Simulation summary

moganite (SiO2)
functional: G0W0 from r2SCAN
computed QP gap at the G0W0 level: 9.75 eV
experiment: SiO2 (hexagonal, P3121): band gap 8.9 eV (direct)

hexagonal Y2O2S (P-3m1)
functional: G0W0 from r2SCAN
computed QP gap at the G0W0 level: 4.91 eV
experiment: band gap 4.7 eV